Simulation summary

Calculations on V$_\text{O}^{×}$ in a sheet of CaOCl (24-atom supercell, referenced to the pure elements) with LDA (remark: doubtful: it includes the strain energy of another functional's geometry) yield a defect formation energy of 1.2 eV.
With r²SCAN+SOC, we obtain for Sn$_\text{Ti}^{×}$ (site 2 of 2) in Ti$_2$NbSn in Ama2, No. 40 (32-atom supercell, referenced to the pure elements) (remark: doubtful: it includes the strain energy of another functional's geometry) a defect formation energy of 0.6 eV.
Calculations on Sn$_\text{i}^{×}$ in ordered Sn$_{0.5}$Ge$_{0.5}$ in P3m1, No. 156 (36-atom simulation cell, Ge-rich chemical potentials) with r2SCAN (remark: doubtful: it includes the strain energy of another functional's geometry) yield a defect formation energy of 2.7 eV.
Calculations on Ag$_\text{Mg}^{×}$ in MgAg$_2$Cu in I$\bar{4}$m2, No. 119 (36-atom supercell, referenced to the pure elements) with r²SCAN+SOC (remark: doubtful: it includes the strain energy of another functional's geometry) yield a defect formation energy of 0.6 eV.
With PET-OMat-S (machine-learned potential), we obtain for V$_\text{In}^{×}$ (site 1 of 2) in ordered Sc$_{0.2}$In$_{0.4}$Al$_{0.4}$N in Cm, No. 8 (30-atom supercell, referenced to the pure elements) a defect formation energy of 3.4 eV.
With HSE06, we obtain for B$_\text{i}^{×}$ in Ta$_2$NbN$_3$ in P6$_3$/mmc, No. 194 (48-atom supercell, referenced to the pure elements) (remark: doubtful: it includes the strain energy of another functional's geometry) a defect formation energy of 3.2 eV.
Calculations on V$_\text{Mg}^{×}$ in MgY$_2$GeO$_6$ in R$\bar{3}$, No. 148 (40-atom supercell, referenced to the pure elements) with PET-OMat-S (machine-learned potential) yield a defect formation energy of 7.7 eV.
Calculations on V$_\text{Al}^{×}$ (site 2 of 2) in TaPt$_{12}$Al$_3$ in P4/mmm, No. 123 (32-atom supercell, referenced to the pure elements) with PBEsol yield a defect formation energy of 3.7 eV.
Calculations on V$_\text{Al}^{×}$ (site 3 of 5) in Ag$_3$Al$_5$ in P1, No. 1 (32-atom simulation cell, Ag-rich chemical potentials) with r²SCAN-L (remark: doubtful: it includes the strain energy of another functional's geometry) yield a defect formation energy of 0.6 eV.
With r2SCAN, we obtain for V$_\text{F}^{×}$ in Cs$_2$CdNiF$_6$ in Fm$\bar{3}$m, No. 225 (30-atom supercell, referenced to the pure elements) (remark: not the ground state) a defect formation energy of 5.3 eV.
With r²SCAN+D3(BJ)-ATM, we obtain for a neutral Br vacancy (4-fold site) in CsSn2Br5 in Fmmm (32-atom cell, from the pure elements) (remark: doubtful: it includes the strain energy of another functional's geometry) a defect formation energy of 3.5 eV.
Calculations on Ga$_\text{Rh}^{×}$ in TaRhCuGa in F$\bar{4}$3m, No. 216 (32-atom supercell, referenced to the pure elements) with WC (remark: doubtful: it includes the strain energy of another functional's geometry) yield a defect formation energy of 2.7 eV.
Calculations on V$_\text{Mg}^{×}$ in Mg$_2$Ir$_2$Al in Immm, No. 71 (30-atom supercell, referenced to the pure elements) with r2SCAN yield a defect formation energy of 3.3 eV.
Calculations on Li$_\text{i}^{×}$ in pyrite-type PdN$_2$ in Pa$\bar{3}$, No. 205 (48-atom simulation cell, Pd-rich chemical potentials) with r²SCAN+D3(BJ)-ATM (remark: doubtful: it includes the strain energy of another functional's geometry) yield a defect formation energy of -0.1 eV.
With rMS-RPBEl, we obtain for Au$_\text{Ni}^{×}$ (next to 2 Au, 4 Ni and 6 Zn) in Ni$_6$AuZn$_5$ in P2/m, No. 10 (24-atom supercell, referenced to the pure elements) (remark: doubtful: it includes the strain energy of another functional's geometry) a defect formation energy of 0.5 eV.
With PBEsol, we obtain for V$_\text{Si}^{×}$ (next to 4 Ge) in ordered Si$_{0.5}$Ge$_{0.25}$Sn$_{0.25}$ in R3m, No. 160 (32-atom supercell, referenced to the pure elements) a defect formation energy of 2.1 eV.